crystal & symmetry & case & method & remark & result \\
\hline
TaN (tantalum nitride) & P-6m2 & vacancy-mediated migration of antimony, substitutional on the N site, paired with V_N & r2SCAN & a structure wasn't relaxed in its final electronic state & Bader charge of Sb (in the lowest state) -0.80 e; magnetic moment of Sb (in the lowest state) 0 μB; relaxation volume (in the lowest state) 21.9 Å³; shortest Sb-Ta distance (in the lowest state) 2.44 Å; shortest Sb-N distance (in the lowest state) 3.00 Å \\
hydroxylated α-Al2O3(0001), with 15.3 bridging OH per nm² & - & Sb atom (in Cl2Sb; bonded to 2 Cl, and to O of the surface) of the adsorbed product of the step O-H* + SbCl3 → O-SbCl2* + HCl, coverage 0.73 per nm² & r2SCAN on r2SCAN+rVV10 geometries & the product may have lower forms & Bader charge of Sb (ground state) 1.80 e \\
interstitial Sb in amorphous ZrB$_2$ & - & inserted into the largest voids, then relaxed, average over sites & r2SCAN & a learned potential made the glass & Bader charge of Sb (at the easiest hop's saddle) -0.46 e; Bader volume of Sb (at the easiest hop's saddle) 23.1 Å³; magnetic moment of Sb (at the easiest hop's saddle) 0 μB; distance from Sb to its nearest atom (at the easiest hop's saddle) 2.16 Å \\
sp²-bonded a-BN with one extra Sb atom & - & charge +3 e, most stable site in each amorphous cell, cell-averaged & r2SCAN & the glass is a bond-switching model & Bader charge of Sb 1.70 e; net spin moment 0.0 μB \\
α-cristobalite SiO2(101) with 4.9 single silanols per nm² & - & Sb atom (in C4H10O2Sb; bonded to 2 O, and to O of the surface) of the adsorbed product of the step O-H* + Sb(OEt)3 → O-Sb(OEt)2* + EtOH, coverage 0.61 per nm² & r2SCAN on r2SCAN+rVV10 geometries & the product may have lower forms; less sure, as electrons probably drifted into a level that the hole pulls down & Bader charge of Sb (with the core hole, counting its charge) 2.35 e; adsorbate's gain of Bader electrons with the core hole (which overstates the charge transfer) 0.23 \\